Simulation summary

HSE06 gives Cd7Se6Te (R3m) a calculated band gap of 0.82 eV. r2SCAN predicts that SnPb2Se3 (P-3m1) (remark: without LO-TO splitting) has a highest zone-center phonon frequency of 155 cm-1. HSEsol predicts that Ba2TlTaO6 (Fm-3m) has a volume of 14.5 Å³/atom. PBEsol gives Cu3Ta (P4/mmm) (constrained to the FeCu3 lattice) a mean distance to the nearest neighbour of 2.497 Å and a mean distance from the Ta site to its 12 nearest neighbours of 2.532 Å. r2SCAN predicts that GeSi3C4 (P-4m2) (+3% strain applied along the [001] axis) has a volume of 10.9 Å³/atom. SevenNet-0 (machine-learned potential) predicts that NbTaGe (Fmmm) (+1% strain applied along the [001] axis) has a volume of 17.3 Å³/atom. r2SCAN predicts that AlZn2SrGe (I4mm) has a density of 5.186 g/cm³, a mean distance to the nearest neighbour of 2.712 Å, a lattice constant a of 4.324 Å, a lattice constant c of 10.89 Å and a mean distance from the Al site to its 5 nearest neighbours of 2.579 Å. HSE06 gives SiGeO4 (I-4) (m/n superlattice, m = 1, n = 1) a calculated band gap of 6.79 eV. PET-OMAD-S (machine-learned potential) predicts that Co2SiGe3 (Pn-3m) has a bulk modulus of 153 GPa. PBEsol predicts that Sn3PdCa2 (Cm) (remark: without LO-TO splitting) has a highest zone-center phonon frequency of 188 cm-1. PET-OMat-S (machine-learned potential) gives NaSbTe2 (R3m) an elastic constant C44 of 7.13 GPa, a Poisson's ratio (Hill average) of 0.326, a longitudinal speed of sound in a polycrystal of 2.995 km/s, a transverse speed of sound in a polycrystal of 1.521 km/s and an elastic Debye temperature of 158.3 K. r2SCAN gives Al2BAs2Sb (Imm2) a mean electron effective mass of 0.26 m_e.